Compound, Symmetry, System, Theory, Remark, Substitution energy [eV]
cubic CdSe, "F-43m, cubic", "Cd-site Sn, on 1 of 16 sublattice sites", DFT-r2SCAN, -, 1.51
Fr2CdSe2, "Ibam, orthorhombic", "Cd-site Hg, on 1 of 6 sublattice sites", TM, doubtful: it includes the strain energy of another functional's geometry, 0.72
SiSe2, P21/c, "Cr substituting for Si (site 1 of 2), 1 in 8", HSE06+D3(BJ), -, 0.96
YB6, "Pm-3m, cubic", "Y-site Sb, on 1 of 8 sublattice sites", DFT-r2SCAN, -, 7.35